DFT results

tetragonal V₂Se in P4/nmm by HSE06+D3(BJ) (remark: doubtful: it includes the strain energy of another functional's geometry) => formation energy from the elements -0.5 eV per atom
tetragonal Sr₂Zr₂Sb₂OF₂ in I4/mmm, (100) facet, 8.6 Å film by BLYP => density of electronic states g(E) within roughly 0.2 eV on either side of the Fermi level 0.259 states/eV per atom
tetragonal CuAsO₄ in I4₁md, (110) facet, 9.0 Å film by LDA => ionization energy 7.9 eV
MgGa5 in C2/m, (110) surface, 3.7 Å film by HSE06 => density of electronic states g(E) within roughly 0.2 eV on either side of the Fermi level 0.361 states/eV per atom
trigonal NaRhS₂ in P3̄m1, (112̄0) facet, 9.0 Å film by HSE06 (remark: doubtful: it includes the strain energy of another functional's geometry) => surface formation energy 1.1 J/m2
alpha-PbO2-type germanium dioxide by LDA (remark: doubtful: it includes the strain energy of another functional's geometry) => formation energy from the elements -2.0 eV per atom; vs measured: GeO2 (quartz type, P3121): formation enthalpy = -131.7 kcal/mol
cubic MgIn₅O₈ in F4̄3m by PBEsol => formation energy from the elements -1.7 eV per atom
monoclinic TaMo₁₀ in C2/m, neutral molybdenum vacancy (site 4 of 5), 33-atom cell by r2SCAN+D3(BJ)-ATM => density of electronic states g(E) within roughly 0.4 eV on either side of the Fermi level 0.599 states/eV per atom
akimotoite (magnesium metasilicate), bromine-on-oxygen substitution, 2.38% Br by r2SCAN+D3(BJ) (remark: doubtful: the cell isn't fully relaxed) => total spin moment per cell 1 Bohr magnetons, maximum local spin moment 0.181 Bohr magnetons
rhombohedral In₄AlN₂As₃ in R3m by PET-OMat-S (machine-learned potential) => lowest Γ-point phonon frequency excluding acoustic modes (imaginary reported as negative) 28.53 cm-1
HfNi2As2 in P-3m1, (11-20) surface, 7.9 Å film by r2SCAN+rVV10 => density of electronic states g(E) within roughly 0.2 eV on either side of the Fermi level 0.577 states/eV per atom
monoclinic ordered MoTe₁.₂₅S₀.₇₅ in Cm by r2SCAN+rVV10 (remark: doubtful) => CBM effective mass 0.74 m0
PdTe, (11-20) film, about 10 Å thick by TM => density of electronic states g(E) within roughly 0.2 eV on either side of the Fermi level 0.578 states/eV per atom
orthorhombic BaAg₂SiSe₂Te₂ in Fmm2, bromine-on-selenium substitution, 1 in 8 by r2SCAN => cell parameter a 10.14 Å, cell length b 10.83 Å, c-axis length 8.600 Å, mean dopant–nearest-neighbour distance 2.414 Å, relative change in volume per atom 0.680 %
chalcopyrite magnesium germanium arsenide by PBEsol => calculated largest eigenvalue gap in the neighborhood of the Fermi level 0.674 eV, calculated E_LUMO − E_HOMO 0.674 eV
tetragonal ScCuOS in P4/nmm, (101) facet, 6.6 Å film by PBEsol => calculated minimum direct band gap 1.704 eV
monoclinic Ti₃Cu₂Al₄ in C2/m, (110) facet, 11.2 Å film by HISS (remark: doubtful: it includes the strain energy of another functional's geometry) => surface formation energy 2.1 J/m2
triclinic In₆AlP₅Sb₂ in P1, neutral phosphorus interstitial, 28-atom cell by r2SCAN => maximum host-atom displacement 0.792 Å
Sr2PtSn6 in P-3m1, (10-10) surface, 11.6 Å film by LDA => WF 3.4 eV
trigonal GaAl₂As₃ in P3m1, germanium-on-arsenic substitution (next to 1 Al and 3 Ga), 1 in 12 by HSE06 (remark: doubtful) => total spin moment per cell 0.000 Bohr magnetons, maximum local spin moment 0.000 Bohr magnetons
Sc4Co3Cu in P4/mmm by PBEsol => average volume per atom 15 Å³ per atom
tetragonal FeRhAl₂ in P4/mmm, (110) facet, 8.2 Å film by optB88-vdW => density of electronic states g(E) within roughly 0.2 eV on either side of the Fermi level 0.636 states/eV per atom, spin polarization near the Fermi level -32.99 %, maximum local spin moment 2.143 Bohr magnetons
YGaI4 in C2/m, neutral I vacancy (next to 2 Ga and 1 Y), 36-atom cell, from the pure elements by SevenNet-0 (machine-learned potential) (remark: doubtful: it includes the strain energy of another functional's geometry) => energy of formation 1.8 eV
orthorhombic Ir₂Si in Pnma by r2SCAN+SOC (remark: doubtful: it includes the strain energy of another functional's geometry) => formation energy from the elements -0.5 eV per atom
Sc4PdNi2Cu in R-3m, Cd substituting for Pd, 1 in 4 by WC => density of electronic states g(E) within roughly 0.4 eV on either side of the Fermi level 0.738 states/eV per atom
monoclinic Pb₂Sn₂SeTe₃ in C2/m, (010) facet, 8.9 Å film by HISS => calculated minimum direct band gap 1.204 eV
Mg2CdHg5Se2Te6 in P1 by r2SCAN => average distance d_avg from Hg to the 4 nearest atoms 2.804 Å
SnPbGe6Se6Te2 in Pm by B1WC (remark: doubtful: it includes the strain energy of another functional's geometry) => energy of mixing ΔE_mix (reference states: SnGe₃Se₃Te and PbGe₃Se₃Te, both in space group R3m) -1.072 meV/atom
hexagonal Ta₃V₇Ge₆ in P6̄2m, neutral antisite tantalum on the vanadium sublattice (5-fold site), 32-atom cell, from the pure elements by PBEsol => energy of formation -0.1 eV
tetragonal Zr₆PtPd in I4/mmm, (100) facet, 11.7 Å film by EAM (force field) => surface formation energy 1.4 J/m2
tetragonal MgZr₂Sn in I4/mmm by HSE06 => density of electronic states g(E) within roughly 0.2 eV on either side of the Fermi level 0.457 states/eV per atom, mean Fermi speed 5.575 10⁵ m/s
hexagonal AuCu₆Sn₅ in P6̄m2 by r2SCAN => cell parameter a 4.092 Å, c-axis length 15.06 Å